Simulation summary

Ba3La2(CO3)5F2 (space group C2/m)
functional: HSE06
computed least direct gap: 6.46 eV
computed band gap with spin-orbit coupling: 6.39 eV

CaNd5Mg3 (space group P63/mcm)
functional: r2SCAN
volume: 32.3 Å³/atom

Ba2MoO4 (space group I4/mmm)
functional: r2SCAN
bulk modulus: 125 GPa

strontium diarsenate (space group #2)
functional: r2SCAN
net magnetic moment: 0.00 μB/atom

ZnBeGe2N4 (space group #82)
functional: HSE06 with spin-orbit coupling where it matters, at 300 K
density-of-states mass of the electrons in HSE06: 0.28 mₑ

Sr11LaFe6Mo6O36 (space group #1), S in an interstitial position (S_{i})
functional: r2SCAN+U
remark: with one O atom pushed out of its site
binding energy of one added S atom: -3.49 eV
volume that one added S atom takes up: 22.1 Å³

La-Rh compound La4Rh3 (space group #220)
functional: r2SCAN+rVV10
bulk modulus: 65 GPa

titanium cobalt lead germanide Ti7Co16PbGe8 (space group #225)
functional: r2SCAN
largest atomic moment: 1.26 μB
magnetisation: 0.47 T
size of the spin polarisation at Fermi level: 100 %
lead of parallel spins over the best other order: 124 meV per magnetic atom

neodymium cobalt arsenide NdCo2As2 (space group #139)
functional: r2SCAN
formation energy: -0.73 eV/atom

Nd2MgNi2 (space group P4/mbm), (001) surface, slab: large
functional: r2SCAN
adsorption energy of COOH by r2SCAN: -2.88 eV
adsorption energy of HCOO by r2SCAN: -4.21 eV
adsorption energy of COOH less that of HCOO by r2SCAN: 1.326 eV

gallium sulfide GaS2 (space group #2)
functional: r2SCAN+rVV10
net magnetic moment: 0.00 μB/atom

Ruddlesden-Popper Ca3Ti2O7, substitutional vanadium on the Ti site
functional: the study of a defect in HSE06 (in r2SCAN's lattice)
defect's donor level by HSE06, below the conduction-band bottom: 1.94 eV
defect's acceptor level by HSE06, above the valence-band top: 3.03 eV
defect's deepest level by HSE06, from the nearer band edge: 1.94 eV

Sc8CN3 (space group R-3m)
functional: r2SCAN+rVV10
volume: 16.2 Å³/atom

Cu4TeS3 (space group Pmn21)
functional: r2SCAN+rVV10
density: 5.34 g/cm³
energy above competing phases: 40 meV/atom
cohesive energy: 3.73 eV/atom
states at Fermi level: 0.68 per eV per atom

Zr2InC MAX phase
functional: r2SCAN
formation energy: -0.83 eV/atom

In2AsP (space group P-4m2), (112) surface
functional: RPBE
adsorption energy of C by RPBE: 4.11 eV

lead zirconium oxide PbZr15O32 (space group #1), (111) surface
functional: r2SCAN
surface energy: 1.16 J/m2

Sr8Ca15ZnSb16 (space group Cm), no spin
functional: HSEsol
computed band gap: 1.60 eV

Sr7MnZr8(BO3)16 (space group #148)
functional: r2SCAN0
remark: the magnetic order is undecided
net magnetic moment: 0.06 μB/atom

LuIn8Ga16Al7O48 (space group C2)
functional: r2SCANh
formation energy: -2.33 eV/atom

zirconium titanium oxide Zr3TiO8 (space group #2)
functional: the study of doping limits (r2SCAN, against HSE06's band edges)
p-type doping limit above the valence-band top: 1.27 eV
n-type doping limit below the conduction-band bottom: 0.05 eV

potassium cobalt molybdenum oxide K4CoMo3O12 (space group #2)
functional: r2SCAN+U
formation energy: -2.08 eV/atom

stannite-type AZTS
functional: an optimally tuned hybrid with spin-orbit coupling
computed band gap: 1.61 eV

Cs2ZnZrSe4 (space group Fddd)
functional: r2SCAN
energy of the cheapest swap of two unlike atoms: 1.22 eV

LiGeTe2 (space group #2)
functional: r2SCAN
density: 4.74 g/cm³
energy above competing phases: -14 meV/atom
cohesive energy: 3.00 eV/atom
measured: LiGeTe2 (triclinic): density = 4.9 g/cm³ (X-ray density)

GaGeO2 (01-18) surface (space group #166)
functional: r2SCAN
work function: 4.82 eV

scandium titanium oxide Sc2Ti2O7 (space group #12)
functional: G0W0 from r2SCAN
computed excess of the least direct gap over the band gap by G0W0 with spin-orbit coupling: 0.11 eV

SrNd2Al2O7 (space group I4/mmm)
functional: r2SCAN
density: 6.42 g/cm³
energy above competing phases: -9 meV/atom

Mg3Ga2Ge3 (space group Pnma), (101) surface
functional: r2SCAN
surface energy: 0.70 J/m2

diantimony pentoxide (100) surface (space group #15)
functional: r2SCAN
ionization energy: 7.49 eV

hafnium zirconium nitride HfZr3N4 (space group #221)
functional: r2SCAN
density: 8.84 g/cm³
cohesive energy: 7.24 eV/atom
states at Fermi level: 0.32 per eV per atom

lithium neodymium selenide Li3NdSe3 (space group #148)
functional: r2SCAN
energy of the cheapest swap of two unlike atoms: 1.79 eV